Calculated properties

rhombohedral TlScF6 (No. 148), pressure: 20 GPa by DFT-HSE06 -> calculated VBM–CBM gap 6.29 eV
trigonal InAl5As3P3 (No. 156), ε_biax = -2% in the (0001) plane by GFN1-xTB (tight binding) -> E_strained − E_unstrained 7.513 meV atom⁻¹, average in-plane normal stress (+ tensile, − compressive) -2.779 GPa
tetragonal Ti2Rh (No. 139), ε_biax = +1% in the (100) plane, all other strains zero by SCAN+rVV10 -> density of states N(E) averaged over approximately EF ± 0.2 eV 0.435 states/eV per atom, Fermi velocity averaged over the Fermi surface 4.212 10⁵ m/s, E_strained − E_unstrained 4.283 meV atom⁻¹, average in-plane normal stress (+ tensile, − compressive) 4.159 GPa
Mn3Al2Sn (P-3m1) by DFT-r2SCAN -> lowest zone-centre optic mode frequency (negative when imaginary) 98.30 cm^-1
tetragonal InAl4P5 (No. 82) by TPSS (remark: doubtful: it includes the strain energy of another functional's geometry) -> heat of formation -0.56 eV per atom
tetragonal MgZnO2 (No. 129), pressure: 8 GPa by WC -> volume 9.2 Å³ per atom
monoclinic Rb2PdCdHgCl8 (No. 8) by WC (remark: doubtful) -> CBM effective mass 2.50 mₑ
cubic Cd2Si (No. 225) by DFT-r2SCAN -> lowest zone-centre optic mode frequency (negative when imaginary) 101.2 cm^-1
B1 NaH by DFT (LDA) -> VRH Poisson's ratio 0.174, polycrystalline longitudinal sound velocity 6.154 km s⁻¹, polycrystalline transverse sound velocity 3.865 km s⁻¹, Debye temperature (elastic) 540.2 K
rhombohedral CuCNSe (No. 160) by vdW-DF-cx -> direction-averaged hole mass mh (harmonic mean) 0.553 mₑ, VRH shear modulus G 10.48 GPa, E_Hill 29.06 GPa, elastic tensor component C11 44.16 GPa, elastic tensor component C12 28.70 GPa
tetragonal NbCo3Al2 (No. 123), pressure: 10 GPa by HSEsol -> density of states N(E) averaged over approximately EF ± 0.2 eV 0.294 states/eV per atom
SnGe5 (P3m1) by SevenNet-l3i5 (machine-learned potential) -> volume 25.5 Å³ per atom
monoclinic Ge3TiO8 (No. 10) by PET-OMAD-S (machine-learned potential) -> volume 9.6 Å³ per atom
rhombohedral Pt3Sn2Pb (No. 155) by DFT-r2SCAN -> density 13.61 g cm⁻³, nearest-neighbor distance averaged over all atoms 2.734 Å, unit cell dimension a 7.270 Å, lattice parameter c 16.48 Å, average distance from the Pt site to its 8 nearest neighbors 2.777 Å
tetragonal NaGaGeS4 (No. 82) by SCAN -> volume 23.9 Å³ per atom
T′-La2CuO4 (I4/mmm), -0.75% biaxial strain in the (100) plane by DFT-PBEsol -> calculated VBM–CBM gap 0.00 eV
hexagonal SrMg3Ag2 (No. 191) by DFT-HSE06 -> calculated VBM–CBM gap 0.00 eV
tetragonal AgCu2InS4 (No. 121) by DFT-HSE06 -> calculated VBM–CBM gap 0.00 eV
monoclinic Ba3SrSn2S8 (No. 5) by r2SCAN+SOC -> heat of formation -1.69 eV per atom
La2IrAg (R3m) by DFT-r2SCAN -> volume 29.1 Å³ per atom
tetragonal CdZn3O4 (No. 115) by PET-OMat-S (machine-learned potential) (remark: without LO-TO splitting) -> highest Γ-point phonon frequency 500 cm^-1
In2GaN3 (P-3m1), -1.5% uniaxial strain along [0001] by DFT-PBEsol -> volume 11.4 Å³ per atom
Y2NiPtC (P4/mmm) by DFT-r2SCAN -> ρ0 × λ (∥ c) 8.855 10⁻¹⁶ Ω m²
tetragonal LaLuV2O8 (No. 119) by DFT-r2SCAN -> lowest zone-centre optic mode frequency (negative when imaginary) 76.83 cm^-1
MgCd2ZnS4 (P3m1) by DFT-HSE06 -> calculated VBM–CBM gap 2.62 eV
rhombohedral Na3ZnF6 (No. 146) by DFT-PBEsol (remark: doubtful: the average over energy may be far from the value at the Fermi level itself, and can even change the other way) -> density of states N(E) averaged over approximately EF ± 0.2 eV 1.020 states/eV per atom
SnZnSe2 (P63mc) by rVV10 -> lowest zone-centre optic mode frequency (negative when imaginary) 14.63 cm^-1
orthorhombic AgInC4P2N2 (No. 35) by DFT-r2SCAN -> CBM effective mass 1.42 mₑ
MgZnTh2N4 (Pmm2) by DFT-r2SCAN -> direction-averaged hole mass mh (harmonic mean) 1.437 mₑ, ΔE_mix vs. Pmmn MgThN2 and Pmmn ZnThN2 -8.706 meV atom⁻¹
trigonal TcNiPdSe6 (No. 149) by MGGAC -> calculated VBM–CBM gap 0.00 eV
tetragonal IrCuMg4 (No. 123) by DFT-HSE06 -> volume 20.5 Å³ per atom
Cu6InSn (P-6m2) by DFT-PBEsol -> bulk modulus K 129 GPa